DFT results

| formula | symmetry | case | functional | remark | net spin moment [μB/atom] |
|---|---|---|---|---|---|
| BaFe₂Si₂ | I4/mmm, #139 | (101) face, film thickness 15.2 Å | LDA | - | 0.5 |
| Mo₂VSe₅Te | Cm, #8 | 2D sheet, 1-layer-thick film | LDA | - | 0.1 |
| DyNiIn₂ | Cmcm, #63 | - | WC | - | 1.2 |
| U₂SbN₂ | I4/mmm, #139 | - | PBEsol | - | 0.6 |
| Fe₆PtNi₂ | C2/m, #12 | (001) face, film thickness 10.5 Å | HSE06 | - | 2.3 |
| Mn₈N | - | thin film exposing the (111) face, thickness ≈ 8 Å, Ni substituted for the outermost Mn | PBEsol | - | 0.1 |
| Np₂Pt₂In | P4/mbm, #127 | - | r2SCAN | not the ground state | 1.5 |
| CsGdTe₄ | P4/nbm, #125 | (100) face, film thickness 6.8 Å | HISS | - | 1.2 |
| CoCrP₂ | P2₁/m, #11 | (001) face, film thickness 5.8 Å | HSE03 | - | 0.8 |
| MnFeB₂ | Amm2, #38 | (010) face, film thickness 5.8 Å | PBEsol | - | 0.9 |
| CrFeCo2 | I-4m2 | - | LDA | doubtful | 0.5 |
| Mn5Ga6 | Immm | (001) surface, 17.7 Å film | r2SCAN | - | 1.5 |
| Y3MnAl3Ge2 | P-62m | - | HISS | not the ground state | 0.4 |
| Co₂AuCuN | P4/mmm, #123 | - | HSE06 | - | 0.7 |
| MnFe7 | Cmmm | (100) surface, 4.2 Å film | PBEsol | doubtful | 2.5 |
| Np2Se5 | P42/nmc | (001) surface, 5.2 Å film | r2SCAN | doubtful: the k-mesh, or the interpolation on it, may be too coarse | 1.0 |
| CoTiRhSe₄ | Cm, #8 | (010) face, film thickness 8.7 Å | HSE06 | - | 0.3 |
| FeTa₂S₆ | C2/m, #12 | 2D sheet, 1-layer-thick film | SCAN+rVV10 | - | 0.3 |
| Cs2NaMnH6 | P-3m1 | - | PBEsol | - | 0.2 |
| Heusler TiFe₂Al | - | (110) face, film thickness 6.1 Å | PBEsol | - | 0.5 |
| CoAg₂Cu₃ | P-3m1, #164 | (10-10) face, film thickness 4.6 Å | HSE06 | doubtful: the cells may be in different spin or electronic states, so their differences needn't come from the stated change | 0.3 |
| WCrFeAl | F-43m, #216 | - | HSE06 | - | 0.2 |
| CoPt3Ni3 | R3m | (11-20) surface, 5.3 Å film | PBEsol | - | 0.7 |
| V₂Ti₂O₇ | P-1, #2 | (010) face, film thickness 10.0 Å | HSEsol | - | 0.4 |
| Li3NdBi2 | P-3m1 | - | r2SCAN | - | 0.6 |
| dicobalt germanide | - | thin film exposing the (100) face, thickness ≈ 7 Å, Ir substituted for the outermost Co | HISS | - | 1.0 |
| ScMnFeCoC | Pmmm, #47 | - | HSE06 | - | 1.3 |
| Mn₂AuC | R-3m, #166 | (11-20) face, film thickness 8.6 Å | r2SCAN | - | 1.6 |
| Cs₂KNiF₆ | Fm-3m, #225 | (110) face, film thickness 12.5 Å | PBEsol | - | 0.1 |
| Y₂Cr₃FeCo₂C₂ | Fmmm, #69 | - | r2SCAN | not the ground state | 1.0 |
| NpRu2Si2 | I4/mmm | (100) surface, 8.2 Å film | r2SCAN | - | 0.8 |
| ZrTiAg | - | (100) film, about 9 Å thick, with Hg for the outermost Ag | PBEsol | doubtful | 0.1 |